Cu6 Sn5 [C2/c, monoclinic], η′-phase structure, axes b < c < a, β = 98°, in shear on (100) along [010], other stresses relaxed / DFT (r2SCAN) / distance between the Cu-Sn neighbours that the load stretches most (at 0% shear strain) 2.806 Å / distance between the Cu-Sn neighbours that the load stretches most (at 1.4% shear strain) 2.822 Å / distance between the Cu-Sn neighbours that the load stretches most (at 3.5% shear strain) 2.850 Å / distance between the Cu-Sn neighbours that the load stretches most (at 7% shear strain) 2.902 Å / distance between the Cu-Sn neighbours that the load stretches most (at 10.5% shear strain) 2.965 Å / distance between the Cu-Sn neighbours that the load stretches most (at 14% shear strain) 3.039 Å